Computed values

KRuH2Cl8 (P-1, No. 2) was studied in r2SCAN+rVV10, where its formation enthalpy equals -0.97 eV atom⁻¹.
Within r²SCAN, Mg2Ir5ZnB2 (P4/mbm) is found to have a formation enthalpy of -0.51 eV atom⁻¹.